Simulation summary

BaO6PbTi2 [P4mm, #99] by MACE-MPA-0 (machine-learned potential) => ΔH_mix relative to PbTiO3 (P4mm) and BaTiO3 (P4mm) 5.730 meV atom⁻¹